Calculated properties

formula; space group; system; theory; remark; result
Gd3SbO3; C2/m, No. 12; at 5 GPa; GGA-PBEsol; not the ground state; "longest center-to-vertex distance in the Gd coordination polyhedron 2.411 Å; (V − V_0)/V_0 -4.674 %"
Gd2Mn2O7; C2/m; -1.2% uniaxial strain along [100]; GGA-PBEsol; -; "longest center-to-vertex distance in the Gd coordination polyhedron 2.320 Å; strain averaged over the two transverse directions 0.632 %"